Task: estimate the DFT-PBE result for LaO6SbZr (P312, No. 149).
Answer: ΔH_f -2.66 eV per atom